crystal; symmetry; functional; remark; calculated E_gap [eV]
BSe; Fmm2; HSE06; -; 2.71
Fe3V2W(PO4)6; R3; HSE06; -; 1.61
monoclinic ErNbO4; -; GW (G0W0 from r²SCAN); 4f levels left out; 5.77
Ba2Cu2CoAmO7; Pmm2; r²SCAN+U; -; 0.00
W3MoTe2Se6; P-6m2; HSE06; -; 0.88
calcium gallium oxide CaGa2O4; Ama2; HSE06; -; 4.36
niobium silver tin carbide Nb4AgSnC2; P-6m2; r²SCAN; -; 0.00
strontium iron aluminum oxide Sr2FeAlO5; Cmc2_1; HSE06; -; 3.65